Simulation summary

KPtO2 in Cmcm by DFT-r2SCAN -> magnitude of the spin contribution to the platinum magnetic moment in the presence of SOC 0.24 μB, magnitude of the spin contribution to the oxygen magnetic moment in the presence of SOC 0.19 μB
C13H17N5OS2Zn in P-1 by r2SCAN+rVV10 -> mean Bader atomic volume of zinc 10.4 Å3, mean Bader atomic volume of carbon 9.4 Å3, mean Bader atomic volume of oxygen 15.7 Å3, mean Bader atomic volume of nitrogen 15.8 Å3, mean Bader atomic volume of hydrogen 6.0 Å3, mean Bader atomic volume of sulfur 31.7 Å3
tetragonal intermetallic Ti₃MnIr₂ in P4/mmm by DFT-r2SCAN -> interband ε2 at 0.5 eV 41, interband ε2 at 0.75 eV 24, interband ε2 at 1 eV 19, interband ε2 at 1.25 eV 23, interband ε2 at 1.5 eV 28, interband ε2 at 2 eV 33
Ca4SiN in Cmcm by r2SCAN+rVV10 -> mean Bader atomic volume of calcium 16.9 Å3, mean Bader atomic volume of silicon 53.4 Å3, mean Bader atomic volume of nitrogen 20.0 Å3